AgLuTe2 (space group P-421m, tetragonal), Vac_Te^{0} center / r2SCAN+rVV10 / change of the net moment by a vacancy 0.00 μB
W(AsO3)(AsO4) (space group P213), neutral O vacancy / r2SCAN+U / change of the net moment by a vacancy 0.00 μB
TiScMnO4 (space group Imma, orthorhombic), Vac_O^{0} center / r2SCAN meta-GGA / change of the net moment by a vacancy 0.00 μB
AlNdSrBaSe5 (space group Fmmm, orthorhombic), Vac_Se^{0} center / r2SCAN meta-GGA (remark: 4f moments left out) / change of the net moment by a vacancy 0.00 μB
BiLiS2 (space group Fdd2, orthorhombic), Vac_Bi^{0} center / r2SCAN meta-GGA / change of the net moment by a vacancy 0.00 μB
Ag2HgGeTe2Se2 (space group C2), neutral Ag vacancy / r2SCAN+rVV10 / change of the net moment by a vacancy 0.00 μB
CaZn3Ti4O12 (space group Im-3), neutral O vacancy / r2SCAN meta-GGA / change of the net moment by a vacancy 0.00 μB
Y2CoOs3Si4 (space group C222), neutral Y vacancy / r2SCAN meta-GGA / change of the net moment by a vacancy 0.00 μB
SnAlCsO4 (space group P21, monoclinic), Vac_O^{0} center / r2SCAN meta-GGA / change of the net moment by a vacancy 0.00 μB
Pb3Pd5 (space group P2/c, monoclinic), Vac_Pd^{0} center / r2SCAN meta-GGA / change of the net moment by a vacancy 0.00 μB
IrCa (space group I41/amd, tetragonal), Vac_Ca^{0} center / r2SCAN meta-GGA / change of the net moment by a vacancy 0.00 μB
Au2LaGe2 (space group I4/mmm, tetragonal), Vac_La^{0} center / r2SCAN meta-GGA / change of the net moment by a vacancy 0.00 μB
BiCa4Sr12As3Te10 (space group Pm, monoclinic), Vac_Te^{0} center / r2SCAN+rVV10 / change of the net moment by a vacancy 0.00 μB
TiMoN2 (space group P63/mmc), neutral N vacancy / r2SCAN meta-GGA / change of the net moment by a vacancy 0.00 μB
Ta3Ir4HfSr8O24 (space group P-1, triclinic), Vac_O^{0} center / r2SCAN meta-GGA / change of the net moment by a vacancy -0.18 μB
BeCN2 (space group Pnma, orthorhombic), Vac_Be^{0} center / r2SCAN meta-GGA / change of the net moment by a vacancy 0.00 μB